Calculated properties

| formula | symmetry | system | theory | remark | result |
|---|---|---|---|---|---|
| tetragonal Pd₂PtTi | P4/mmm | - | DFT-PBEsol | doubtful: the average over energy may be far from the value at the Fermi level itself, and can even change the other way | N(E) within ~0.4 eV of EF 0.696 states/eV per atom |
| tetragonal CoFe₃Ni₁₂ | P4/mmm | - | DFT (LDA) | - | N(E) within ~0.4 eV of EF 1.141 states/eV per atom; spin polarization near the Fermi level -61.76 %; highest spin magnetic moment among all atomic sites 2.763 μB |
| hexagonal Be₂Zr | P6/mmm | (112̄0)-oriented surface, 9.5 Å film | HISS | - | calculated energy band gap 0.0 eV |
| rhombohedral CdO₃Sn | R32 | - | DFT-r2SCAN | - | a-axis lattice constant 5.586 Å; cell parameter along the c axis 14.43 Å |
| Ga5AlNP5 | Pm | neutral P vacancy (site 5 of 5), 24-atom cell, from the pure elements | SevenNet-l3i5 (machine-learned potential) | - | E_f 2.5 eV |
| triclinic I₄Mn | P1̄ | neutral Mn self-interstitial (Mnᵢ), 30-atom cell | optB88-vdW | - | total spin magnetic moment of the cell 25 μB; highest spin magnetic moment among all atomic sites 4.060 μB |
| orthorhombic C₅GeSi₆ | C222 | neutral vacancy on the Si sublattice (V_Si) (3-fold site), 48-atom cell | DFT-r2SCAN | - | calculated maximum bandgap in the neighbourhood of the Fermi energy 0.702 eV; calculated energy gap between occupied and unoccupied states 0.702 eV |
| monoclinic Pb₂SSeSnTe | Cm | - | DFT-HSE06 | - | calculated energy band gap 0.7 eV |